Calculations on the reaction Al(N(CH3)2)2* + TaBr5* → Al(N(CH3)2)2Br* + TaBr4* on Al-terminated Al3Ta(110) with harmonic transition-state theory on RPBE//rev-vdW-DF2 (remark: only an estimate, as no saddle converged; further bonds break past the saddle) yield a 200 °C forward rate constant per site at unit coverages, log10(k/s⁻¹) of 8.4, a 300 °C forward rate constant per site at unit coverages, log10(k/s⁻¹) of 9.1, a 400 °C forward rate constant per site at unit coverages, log10(k/s⁻¹) of 9.6 and a log10 of the site-normalized backward rate constant in s⁻¹ at unit coverages, 300 °C of -3.1.